Task: estimate the PBE result for defect chalcopyrite cadmium selenogallate [I-4].
Answer: hole effective mass (harmonic mean over directions) 0.321 mₑ

Task: estimate the rev-vdW-DF2 result for Ge2STe [Cm] (remark: doubtful).
Answer: hole effective mass (harmonic mean over directions) 0.221 mₑ

Task: estimate the PBE result for melilite-type Sr2MgGe2O7 (-0.5% [001] uniaxial strain) (remark: doubtful).
Answer: hole effective mass (harmonic mean over directions) 5.550 mₑ

Task: estimate the r2SCAN+D4 result for orthorhombic disodium metasilicate [Cmc2_1] (remark: doubtful).
Answer: hole effective mass (harmonic mean over directions) 3.275 mₑ

Q: What does PBEsol give for Hf3Si3N8 [R3]?
A: The hole effective mass (harmonic mean over directions) is 1.770 mₑ.

Q: What does PBEsol+D3 give for cubic CsTlCl3 [Fm-3m] (+3% uniaxial strain along [111], other dimensions held)?
A: The hole effective mass (harmonic mean over directions) is 0.538 mₑ.

Task: estimate the LDA result for CdIn2Se4 [P-42m] (+0.5% biaxial strain in the (001) plane).
Answer: hole effective mass (harmonic mean over directions) 0.736 mₑ

Q: What does PBE give for monoclinic TiGe2O6 [C2] (remark: doubtful)?
A: The hole effective mass (harmonic mean over directions) is 4.055 mₑ.